First-principles data

Within r2SCAN+rVV10, Ga2Te3 (gallium(III) telluride) (Imm2) (at 300 kelvin) is found to have a frequency at 50% cumulative lattice thermal conductivity of 39 cm^-1 and a frequency at 90% cumulative lattice thermal conductivity of 73 cm^-1. RbNdTe2 (R-3m) (at 300 kelvin) was studied in r2SCAN+rVV10, where its frequency at 50% cumulative lattice thermal conductivity equals 48 cm^-1 and its frequency at 90% cumulative lattice thermal conductivity equals 90 cm^-1. Within r²SCAN, perovskite calcium hafnium sulfide (at 300 kelvin) is found to have a frequency at 50% cumulative lattice thermal conductivity of 44 cm^-1 and a frequency at 90% cumulative lattice thermal conductivity of 130 cm^-1. AgSeO4 (C2/c) (at 300 kelvin) was studied in r²SCAN, where its frequency at 50% cumulative lattice thermal conductivity equals 40 cm^-1 and its frequency at 90% cumulative lattice thermal conductivity equals 159 cm^-1. Within r2SCAN+rVV10, Ta2PdSe2S4 (C2/m) (at 600 kelvin) is found to have a frequency at 50% cumulative lattice thermal conductivity of 46 cm^-1 and a frequency at 90% cumulative lattice thermal conductivity of 126 cm^-1. NaCaSiO3(OH) (P21) (at 300 kelvin) was studied in r²SCAN, where its frequency at 50% cumulative lattice thermal conductivity equals 72 cm^-1 and its frequency at 90% cumulative lattice thermal conductivity equals 251 cm^-1. ordered Ba0.2Sr0.4Ca0.4F2 (I4/mmm) (at 300 kelvin) was studied in r²SCAN, where its frequency at 50% cumulative lattice thermal conductivity equals 69 cm^-1 and its frequency at 90% cumulative lattice thermal conductivity equals 224 cm^-1. MAX-phase niobium gallium carbide (at 300 kelvin) was studied in r²SCAN, where its frequency at 50% cumulative lattice thermal conductivity equals 79 cm^-1 and its frequency at 90% cumulative lattice thermal conductivity equals 212 cm^-1. Li2EuSiO4 (P3121) (at 300 K) was studied in r²SCAN, where its frequency at 50% cumulative lattice thermal conductivity equals 54 cm^-1 and its frequency at 90% cumulative lattice thermal conductivity equals 197 cm^-1. Within r²SCAN, CoSi3P3 (P21) (at 300 kelvin) is found to have a frequency at 50% cumulative lattice thermal conductivity of 96 cm^-1 and a frequency at 90% cumulative lattice thermal conductivity of 171 cm^-1. RhNbO4 (P2/c) (at 600 kelvin) was studied in r²SCAN, where its frequency at 50% cumulative lattice thermal conductivity equals 79 cm^-1 and its frequency at 90% cumulative lattice thermal conductivity equals 248 cm^-1. PrMnGeO5 (P-1) (at 600 kelvin) was studied in r2SCAN+U, where its frequency at 50% cumulative lattice thermal conductivity equals 57 cm^-1 and its frequency at 90% cumulative lattice thermal conductivity equals 263 cm^-1. Within r2SCAN+rVV10, PtGeSeS2 (C2/m) (at 600 kelvin) is found to have a frequency at 50% cumulative lattice thermal conductivity of 57 cm^-1 and a frequency at 90% cumulative lattice thermal conductivity of 118 cm^-1. Within r²SCAN, YIn(BO3)2 (R-3) (at 300 K) is found to have a frequency at 50% cumulative lattice thermal conductivity of 78 cm^-1 and a frequency at 90% cumulative lattice thermal conductivity of 183 cm^-1. Within r2SCAN+rVV10, Ba6Te3Se2S (C2/m) (at 300 kelvin) is found to have a frequency at 50% cumulative lattice thermal conductivity of 40 cm^-1 and a frequency at 90% cumulative lattice thermal conductivity of 82 cm^-1. Y3InS6 (Pnnm) (at 300 kelvin) was studied in r²SCAN, where its frequency at 50% cumulative lattice thermal conductivity equals 58 cm^-1 and its frequency at 90% cumulative lattice thermal conductivity equals 156 cm^-1. ordered W0.5Mo0.5Se0.5S1.5 (P3m1) (at 600 kelvin) was studied in r2SCAN+rVV10, where its frequency at 50% cumulative lattice thermal conductivity equals 99 cm^-1 and its frequency at 90% cumulative lattice thermal conductivity equals 145 cm^-1. Within r2SCAN+rVV10, ThSe3 (thorium triselenide) (P21/m) (at 600 kelvin) is found to have a frequency at 50% cumulative lattice thermal conductivity of 31 cm^-1 and a frequency at 90% cumulative lattice thermal conductivity of 87 cm^-1. Within r2SCAN+rVV10, RhPS4 (P-1) (at 300 kelvin) is found to have a frequency at 50% cumulative lattice thermal conductivity of 49 cm^-1 and a frequency at 90% cumulative lattice thermal conductivity of 163 cm^-1. Within r2SCAN+rVV10, PdTi2S6 (P-1) (at 600 kelvin) is found to have a frequency at 50% cumulative lattice thermal conductivity of 65 cm^-1 and a frequency at 90% cumulative lattice thermal conductivity of 204 cm^-1. ZnSiTeO6 (P-31c) (at 600 K) was studied in r²SCAN, where its frequency at 50% cumulative lattice thermal conductivity equals 83 cm^-1 and its frequency at 90% cumulative lattice thermal conductivity equals 388 cm^-1. MnHfBr6 (P-31c) (at 300 kelvin) was studied in r2SCAN+U+rVV10, where its frequency at 50% cumulative lattice thermal conductivity equals 26 cm^-1 and its frequency at 90% cumulative lattice thermal conductivity equals 53 cm^-1. MgScRhO4 (Imma) (at 300 kelvin) was studied in r²SCAN, where its frequency at 50% cumulative lattice thermal conductivity equals 78 cm^-1 and its frequency at 90% cumulative lattice thermal conductivity equals 179 cm^-1. Ga2S3 (gallium(III) sulfide) (Cm) (at 300 kelvin) was studied in r2SCAN+rVV10, where its frequency at 50% cumulative lattice thermal conductivity equals 48 cm^-1 and its frequency at 90% cumulative lattice thermal conductivity equals 120 cm^-1.